DFT results

Calculations on the reaction benzaldehyde → C7H6O* (in which the surface's O-Si bond parts) on amorphous SiO2 with 4.1 OH per nm² (1.45 nm² cell) with optB88-vdW//r²SCAN+rVV10 (remark: not checked against measurements; one patch of a glass that a learned potential made; the slab has a lower form) yield a reaction energy to the adsorbed products, relative to the separated reactants of -1.41 eV.
With r²SCAN+rVV10//rev-vdW-DF2, we obtain for the Langmuir–Hinshelwood step Al(CH3)3* + RuCl2(CO)3* → Al(CH3)3Cl* + RuCl(CO)3* on Ru(0001) (remark: the same calculation in rev-vdW-DF2 missed its lab check; only an estimate, as no saddle converged; further bonds break past the saddle) an activation energy relative to the separately adsorbed reactants of 0.59 eV.
With CCSD(T) with measured sublimation enthalpies, we obtain for the reaction MoH2Cp2(g) + 20 N2O(g) → Mo(s) + 10 CO2(g) + 6 H2(g) + 20 N2(g) a Δ_rH(298 K) of -61.31 eV.
With r²SCAN ΔSCF, we obtain for an In atom (neighbours O at 2.07, 2.10, 2.10 and 2.44 Å; H at 1.80 Å; nearest metal Ga at 3.05 Å; 1.8 Å from the defect) at interstitial H (charge -1; as H on metal; nearest metals In at 1.8 Å, Ga at 3.0 Å, Ga at 3.0 Å, In at 3.0 Å and Zn at 3.1 Å) in low-density a-InGaZnO4 (ρ = 4.75 g/cm³) (remark: not checked against measurements; a learned potential made the glass; usually not the lowest form at this charge; without the cell's charged background, about 0.2 eV higher per unit of positive charge) a ΔBE(In 3d) relative to the In mean in the defect-free film of -0.53 eV.
Calculations on the (153) surface plane of CoSi2 (unreconstructed fluorite lattice, miscut from (111), terraces capped by a whole Si-Co-Si triple layer, energetically preferred edge in PBEsol with chemical potentials halfway between their limits, 5-coordinate Si as the most undercoordinated atom, 1 additional Si atom per repeat compared with the bulk and terraces) with LDA on rescaled PBEsol geometries (remark: not checked against measurements) yield a workfunction of 5.05 eV.
Calculations on C6H6 on Ti5Si3(0001) with mixed Si/Ti termination (surface cell area 1.44 nm²) with optB88-vdW//rev-vdW-DF2 (remark: not checked against measurements; the program warned about an electronic state) yield an E_ads per adsorbate at 0.7 nm⁻² (average, negative = bound) of -1.81 eV, an E_ads per adsorbate at 1.4 nm⁻² (average, negative = bound) of -1.80 eV and an E_ads per adsorbate at 2.1 nm⁻² (average, negative = bound) of -1.72 eV.
With transition-state theory on r²SCAN+rVV10, we obtain for the reaction SiH2* → SiH* + H* (decomposition of an adsorbed fragment; the group's H moves to a surface Si atom that is bonded to its site) bridging neighbouring atoms of two dimers in one row (Si and Si) on otherwise clean Si(001)-2×1 with an in-plane strain of −3.0% (2.22 nm² surface cell) (remark: this method missed its lab check on barriers; a spin crossing wasn't calculated; a state with two lone dangling bonds may have a lower, spin-polarized form) a base-10 logarithm of the barrier-crossing rate constant in s⁻¹ at 400 °C of 5.7, a base-10 logarithm of the barrier-crossing rate constant in s⁻¹ at 600 °C of 7.4, a base-10 logarithm of the barrier-crossing rate constant in s⁻¹ at 800 °C of 8.4 and a base-10 logarithm of the barrier-crossing rate constant in s⁻¹ at 1000 °C of 9.2.
Calculations on a Ga atom (neighbours O at 1.96, 2.02, 2.04, 2.06 and 2.23 Å; H at 1.61 Å; nearest metal Ga at 2.99 Å; 1.61 Å from the defect) at interstitial H (charge -1; as H on metal; nearest metals Ga at 1.6 Å, Ga at 2.6 Å, Ga at 3.1 Å, Ga at 3.2 Å and Ga at 3.3 Å) in amorphous In-Ga-O with In:Ga = 1:5 with HSE06 ΔSCF on r²SCAN geometries (remark: not checked against measurements; a learned potential made the glass; usually not the lowest form at this charge; without the cell's charged background, about 0.2 eV higher per unit of positive charge) yield a ΔBE(Ga 2p) relative to the Ga mean in the defect-free film of -0.49 eV.
Calculations on Mo(CO)6 adsorbed on a full inhibitor layer of trichloro(propyl)silane (bound by Si(nPr)Cl3 + H* → SiC3H7Cl2* + HCl; 2.7 per nm²), less one molecule per cell, on OH-terminated amorphous Al2O3 (7.2 OH nm⁻²) (1.11 nm² supercell) with transition-state theory on rev-vdW-DF2//r²SCAN+rVV10 (remark: not checked against measurements; one patch of a glass that a learned potential made; the slab has a lower form; with estimated vibrations) yield an activation energy of non-dissociative desorption at 250 °C (Arrhenius) of 0.56 eV, a log10 k_des (k_des in s⁻¹) for desorption of the intact molecule at 150 °C of 9.8, a log10 k_des (k_des in s⁻¹) for desorption of the intact molecule at 250 °C of 11.1 and a log10 k_des (k_des in s⁻¹) for desorption of the intact molecule at 350 °C of 11.9.
With r²SCAN+rVV10, we obtain for the reaction C4H12NOSi* + H* → C4H13NOSi at a full inhibitor layer of bis(dimethylamino)dimethylsilane (bound by SiMe2(NMe2)2 + H* → SiC4H12N* + C2H7N; 1.7 per nm²) on OH-terminated amorphous HfO2 (6.7 OH nm⁻²) (1.19 nm² supercell) (remark: this method missed its lab check on layers' densities and losses; one patch of a glass that a learned potential made) a barrier height of 1.00 eV, a ΔE_rxn (adsorbed products) of 0.96 eV, a reaction energy with products at infinite separation of 2.64 eV and an energy required to desorb the gaseous product of 1.69 eV.
With harmonic transition-state theory on r²SCAN+rVV10//rev-vdW-DF2, we obtain for CuCl(ad) + B(ad) → Cu(ad) + BCl(ad) on Cu(111) (remark: the same calculation in rev-vdW-DF2 missed its lab check on barriers; the saddle is only one stage's, and another may be higher; DFT didn't follow the whole path) a log10 of the backward rate constant in site⁻¹ s⁻¹ at 300 °C and unit coverages of 6.6.
Calculations on gaseous Ta2Br10 (from the crystal with space group C2/m, 3 formula units per primitive cell) with rev-vdW-DF2 yield a dipole moment of 0.00 D, a lowest harmonic frequency ω_min of 31 1/cm and an average Ta-Br bond distance of 2.543 angstrom.
Calculations on the reaction Ru(acac)3(g) + Al(CH3)3(g) + 1/2 H2(g) → RuAl(s) + Hacac(g) + 1/2 CH3CHCHC(CH3)O(g) + 3/2 CH3CCC(CH3)O(g) + 3/2 HCHO(g) + 3/2 CH4(g) + 1/2 H2O(g) (Hacac: acetylacetone (enol), acac: acetylacetonate) with optB88-vdW//rev-vdW-DF2 (remark: this method missed its lab check, putting depositions too far uphill) yield an electronic contribution to the reaction energy of 2.74 eV, a Gibbs free energy of reaction at 200 °C and 1 bar partial pressure of each gas of -0.58 eV, a Gibbs free energy of reaction at 300 °C and 1 bar partial pressure of each gas of -1.23 eV and a Gibbs free energy of reaction at 400 °C and 1 bar partial pressure of each gas of -1.87 eV.
Calculations on the reaction P-O + H2O → P-OH + H-O of one molecule with one P-O bond in BPSG with an atomic ratio B:P:Si = 3:2:14 (modeled as Si28B6P4O75) (for cleavage of one typical 1.56 Å bond between the P under attack (bound to 4 O) and the departing O (bound to 1 P and 1 Si, bond angle 147°)) with rev-vdW-DF2 on r²SCAN+rVV10 geometries (remark: barely checked against measurements; the glass is a bond-switching model; other bonds change too; probably about 0.2 eV too low, to judge by coupled cluster on molecules; the highest of 2 saddles; the H passes by way of another atom; a higher saddle may lie on the way) yield a ΔE‡ (relative to the separated gas molecule and glass) of 1.11 eV.
With r²SCAN on r²SCAN+rVV10 geometries, we obtain for an N atom (in C2H6NSi; bonded to 2 C and Si) of reacted SiH3(NMe2) (split into C2H6NSi (on Rh) and 3 × H (on Rh)) on pristine rhodium (111) substrate (adsorbed at a surface density of 1.01 × 10¹⁴ per cm²) (remark: other products may be lower) a Bader atomic charge q(N) in the electronic ground state of -1.59 e, a N Bader charge (core-hole state, incl. hole charge) of -1.35 e and a screening electrons gained by the adsorbate with the core hole (Bader count, which overstates charge transfer) of 0.80.
With r²SCAN+rVV10, we obtain for Hf0.5Zr0.5O2 in the tetragonal P42/nmc structure with Al replacing 6.25% of the cations, charge-balanced by vacancies on 1.56% of the O sites (in-plane cell vectors of the polar phase's (111) plane scaled by -1% biaxial strain, own orientation of lowest energy, one special quasi-random Hf15Zr15Al2O63 cell) (remark: not checked against measurements; the tetragonal cell is distorted, and is tetragonal only on average) a computed band gap (counting any defect levels) of 4.53 eV.
With PBE0-D3(BJ)//ωB97X-D3(BJ), we obtain for the gas-phase dissociation YCl2(SMe) → YCl2 + SMe (remark: not checked against measurements) a BDE(0 K) of 3.69 eV.
With ωB97X-D3(BJ), we obtain for the reactant-side complex along the gas-phase abstraction path from NbF5 + SiCl3 to NbF4 + SiCl3F (spin-1/2 state) a distance between the Nb and F atoms whose bond is broken in the reaction of 1.88 angstrom, a bond order (Mayer) of the Nb–F bond broken on going from reactants to products of 0.85, a r(Si–F) for the bond made in the reaction of 2.84 angstrom and a Mayer bond order of the Si–F bond formed in the reaction of 0.04.
With one-shot HSE06 on r²SCAN+rVV10 orbitals and geometries, we obtain for a free-standing (110) film of 5 cation layers cut from zinc blende (F-43m) GaN (4.5 x 4.5 x 4.5 Å reference cell for hkl, uncovered surfaces) (remark: not checked against measurements; the k-mesh can miss a band edge) an ionisation energy (mean of both faces) of 6.55 eV, an electron affinity referenced to the mean vacuum level of the two surfaces of 3.84 eV and a computed band gap (counting any surface states) of 2.72 eV.
Calculations on the reaction Ge-H* + SiHCl3 → Ge-Cl* + SiH2Cl2 on (2×1)-reconstructed Si0.5Ge0.5(100) with each dimer atom capped by one H (1.22 nm² supercell) with rev-vdW-DF2//r²SCAN+rVV10 (remark: not checked against measurements; one random arrangement of the alloy) yield a reaction energy to the adsorbed products, relative to the separated reactants of -0.14 eV, a ΔE_r for non-interacting reactants going to non-interacting products of 0.09 eV and an energy required to desorb the gaseous product of 0.23 eV.